Computed values

Q: What does r2SCAN meta-GGA give for CuTi2Sb3 [P-4m2, no. 115] (fixed CuTa2Sb3 cell)?
A: The elastic constant C33 is 167.1 GPa, the elastic constant C44 is 47.38 GPa, the Poisson's ratio (Hill average) is 0.265, the longitudinal speed of sound in a polycrystal is 4.904 km/s, the transverse speed of sound in a polycrystal is 2.772 km/s and the elastic Debye temperature is 340.0 K.

Task: estimate the MACE-MPA-0 (machine-learned potential) result for rutile VO2 (uniaxially strained by +3% along [110]).
Answer: energy relative to the unstrained cell 6.802 meV/atom and uniaxial stress, positive in tension 5.720 GPa

Q: What does rev-vdW-DF2 give for AsOF [P21, no. 4] ((010) in-plane biaxial strain of +1%, no out-of-plane cell relaxation)?
A: The mean distance to the nearest neighbour is 1.813 Å, the shortest distance from F to its first shell of neighbours is 1.823 Å and the longest distance from F to its first shell of neighbours is 1.823 Å.

Q: What does r2SCAN-L give for Ge3Se2S [Amm2] (-0.8% biaxial strain in the (001) plane)?
A: The density of states within about 0.2 eV of the Fermi level is 0.072 states/eV per atom.

Task: estimate the HSE06+D3 result for C2HgN2Se2 [P21/c, no. 14].
Answer: lattice constant a 6.115 Å, lattice constant b 4.318 Å, lattice constant c 12.00 Å, density 4.306 g/cm³, mean distance to the nearest neighbour 1.540 Å and β of the conventional cell 92.17 °

Q: What does rigid-ion Morse (force field) give for TiSi2O6 [C2] (+5.4% shear strain between [001] and [010])?
A: The energy relative to the unstrained cell is 3.815 meV/atom and the shear stress is 1.610 GPa.

Q: What does GGA-PBEsol give for MnAs2O6 [P-31m, no. 162]?
A: The largest spin moment on one atom is 4.491 μB, the magnetocrystalline anisotropy (positive for an easy axis) is -0.002 meV/atom, the magnetocrystalline anisotropy per volume (positive for an easy axis) is -0.035 MJ/m³ and the orbital moment of the most magnetic element is -0.001 μB.

Task: estimate the MACE-MPA-0 (machine-learned potential) result for Sn3Si4C5 [P3m1, no. 156] (remark: without LO-TO splitting).
Answer: top optical phonon 949 cm⁻¹

Q: What does r2SCAN+rVV10 give for BN [P-6m2] (+1% uniaxial strain along [1-100])?
A: The mean transverse strain is -0.090 %.

Q: What does PET-OMAD-S (machine-learned potential) give for Hf3TiC2S2 [P-3m1] (-1.2% biaxial strain in the (0001) plane)?
A: The energy relative to the unstrained cell is 4.336 meV/atom and the mean in-plane stress, positive in tension is -4.200 GPa.

Q: What does vdW-DF-cx give for SC16 GaAs (uniaxial strain ∥ [111]: -4.5%, transverse dimensions constant)?
A: The computed band gap is 0.00 eV.
In experiments on unstrained GaAs (cubic, F-43m), the band gap is 1.35 eV.

Task: estimate the mBJ+SOC result for ordered In0.5Al0.5Se [I-42d, no. 122].
Answer: computed smallest direct gap 2.110 eV